conversion of adsorbed MoO(NH2)Cl to adsorbed MoO(HCl)(NH) on Mo/N-terminated β-Mo2N(001) by rev-vdW-DF2 => nitrogen-hydrogen distance in the activated complex (bond being broken) 2.15 Å, transition-state Cl–H distance for the bond being formed 1.32 Å, imaginary frequency of the transition state (magnitude, rigid slab) 312 cm^-1, net QTAIM charge on the adsorbate in the transition state -0.72 e, ZPE difference between transition state and initial state -0.19 eV
reaction Ta(N(CH3)2)2(NH)* → Ta(HN(CH3)2)(N(CH3)2)N* on N-terminated ε-TaN(10-11) by rev-vdW-DF2 => nitrogen-hydrogen distance in the activated complex (bond being broken) 1.29 Å, transition-state N–H distance for the bond being formed 1.37 Å, imaginary frequency of the transition state (magnitude, rigid slab) 1415 cm^-1, net QTAIM charge on the adsorbate in the transition state -0.18 e, ZPE difference between transition state and initial state -0.11 eV